Computed values

CdPTe$_3$ in C2/m, No. 12 by HSE06@PBE → theoretical band gap 0.90 eV